Calculated properties

When trigonal N2Nd3O (P-3m1, trigonal) is calculated with r2SCAN, for the best-conducting or the mean polarisation, the ħω at interband Im ε = 1 (best-conducting or mean polarization) is 0.43 eV and the lowest plasmon energy for the most conductive or the average polarisation is 1.98 eV.

We ran HSE06 on LaGaGeO5 (P-1) and found that its calculated energy band gap is 5.05 eV.

When orthorhombic Os-Ga-Al compound OsGaAl (Fdd2, orthorhombic) is calculated with r2SCAN, the ρ is 11.41 g/cm3, the E_compound − E_competing phases is 20 meV per atom and the cohesive energy is 5.28 eV/atom.

When CeTa3S6 (R32) is calculated with r2SCAN (remark: the magnetic order is undecided), the magnetic moment per atom is 0.10 μB/atom.

We ran an index that was given by hand on cubic zirconium osmium antimonide (ZrOsSb) (F-43m, cubic) (gap: HSE06, wavelength: 365, period: 100, width: 30, height: 150) (remark: with an index that was given by hand) and found that its transmittance of the wire-grid polariser at a wavelength of 365 nm is 58 %, its n_film(365 nm) is 4.04 and its extinction coefficient k of the film at 365 nm is 2.47.

We ran r2SCAN+U on orthorhombic copper oxide (CuO) (Pnma, orthorhombic) and found that its ρ is 6.53 g/cm3. In the lab, CuO (C2/c) shows a density of 6.48 g/cm³.

We ran r2SCAN on the monoclinic GeLi3MgP3 (001) surface (Cc, monoclinic) (remark: may be polar) and found that its surface energy γ is 0.72 J m⁻².

When Sm2Mn2O7 (Fd-3m) is calculated with r2SCAN+U, the ρ is 6.80 g/cm3 and the E_compound − E_competing phases is -8 meV per atom.

When orthorhombic As2Ga2Ge (Imm2, orthorhombic) is calculated with r2SCAN+rVV10, the volume per atom is 22.6 Å^3/atom.

We ran r2SCAN, from the Fermi surface on MgAuZn2 (F-43m) and found that its average plasma frequency is 8.81 eV.

When orthorhombic magnesium vanadium oxide (MgV3O7) (Pmmn, orthorhombic) (double counting: following, bands: r2scan, kelvin: 600, wavelength: 633) is calculated with r2SCAN+DMFT at 600 K with no U on the anions, paramagnetic, at long wavelengths, the n(ω→0) from DMFT is 2.14.

We ran r2SCAN on the triclinic BN6O10P7 (100) surface (P1, triclinic) and found that its surface energy γ is 1.27 J m⁻².

We ran HSE06 on SrZrTeO6 (P312) and found that its volume per atom is 14.9 Å^3/atom.

We ran r2SCAN with spin-orbit coupling on monoclinic iron nickel antimonide (FeNiSb6) (C2/m, monoclinic) and found that its E_inv (r2SCAN, negative for inverted bands) is -0.07 eV.

We ran r2SCAN on trigonal Ti-Nb compound Ti2Nb (P-3m1, trigonal) and found that its magnetic moment per atom is 0.00 μB/atom.

We ran r2SCAN on orthorhombic N2O2Ti3 (Cmmm, orthorhombic) and found that its ωp,mid/ωp,max (principal values) is 0.95, its solar absorptance αs (flat surface) is 51 %, its visible light transmittance of a film 200 nm thick is 1 %, its −ε1/ε2 at 555 nm is 0.00, its reflectance R at λ = 555 nm is 19 % and its reflectivity difference ΔR between polarisations at λ = 555 nm is 13 points.